K2AgSbBr6 (Fm-3m), cell parameters taken from K2AgSbCl6 by DFT (r2SCAN) -> average nearest-neighbor distance 2.843 Å, mean Br-site bond distance (CN = 2) 2.644 Å
InSb (Pmmn), uniaxial [100] strain of -1.5% by PBE+D3(BJ) -> N(E) within ~0.2 eV of E_F 0.413 states/eV per atom, average Fermi velocity 10.38 10⁵ m/s